Simulation summary

Within r2SCAN, Mn4FeIr [Amm2] (remark: the magnetic order is undecided) is found to have a maximum local magnetic moment of 3.72 μ_B, a magnetic polarization J of 0.24 T, an absolute value of the spin polarization at EF of 56 % and an E(lowest non-FM order) − E(FM) of -219 meV per magnetic atom. Ti3Sb [Pm-3m] was studied in r2SCAN, where its maximum local magnetic moment equals 0.54 μ_B, its magnetic polarization J equals 0.00 T, its absolute value of the spin polarization at EF equals 0.0 % and its E(lowest non-FM order) − E(FM) equals -14 meV per magnetic atom.